Computed values

Task: estimate the harmonic transition-state theory on rev-vdW-DF2 result for the reaction Co(acac)2* → Co(acac)* + acac* on Si-terminated CoSi2(111) (acac: acetylacetonate) (remark: this method missed its lab check on barriers; DFT didn't follow the whole path).
Answer: log10(k_f/s⁻¹) at 200 °C 8.2, log10(k_f/s⁻¹) at 300 °C 9.3, log10(k_f/s⁻¹) at 400 °C 10.0, log10 of the site-normalized backward rate constant in s⁻¹ at unit coverages, 300 °C -0.8 and log₁₀ of the surface reaction probability per collision from the gas phase at 300 °C 0.0

Task: estimate the transition-state theory on ωB97M(2)//ωB97M-V result for the gas-phase reaction CoCl2(tmeda) + H2 → CoHCl(tmeda) + HCl (tmeda: tetramethylethylenediamine) (remark: not checked against measurements; the saddle lies below the separated products; oxidative addition wasn't searched).
Answer: log10 of the pseudo-first-order rate coefficient (s⁻¹) at 200 °C under 100 Pa of the co-reactant -9.8, log10 of the pseudo-first-order rate coefficient (s⁻¹) at 300 °C under 100 Pa of the co-reactant -7.4 and log10 of the pseudo-first-order rate coefficient (s⁻¹) at 400 °C under 100 Pa of the co-reactant -5.7